Simulation summary

With HSE06, we obtain for orthorhombic Sn$_{2}$LaPt (Cmcm, orthorhombic) a theoretical band gap of 0.00 eV.